First-principles data

Co(CH2CHCH2)(CO)* on Co/Si-terminated CoSi(100) with Si* preadsorbed at 12.8 nm⁻² (surface cell area 1.17 nm²) was studied in rev-vdW-DF2, where its nearest surface Si distance from adsorbate Co equals 2.28 Å, its nearest surface Si distance from adsorbate C equals 1.93 Å, its max. Co-C bond length (adsorbate) equals 2.13 Å, its maximum C-C bond length within the adsorbate equals 1.51 Å and its C–O bond length in the adsorbate equals 1.16 Å. Co(CO)3 adsorbed on Si-terminated CoSi2(111) precovered with 2.7 O per nm² (1.12 nm² cell) was studied in rev-vdW-DF2 (remark: the surface itself rearranges), where its nearest surface Si distance from adsorbate Co equals 2.36 Å, its shortest Co_ads–Co_surf distance equals 2.62 Å, its max. Co-C bond length (adsorbate) equals 1.79 Å and its C–O bond length in the adsorbate equals 1.15 Å.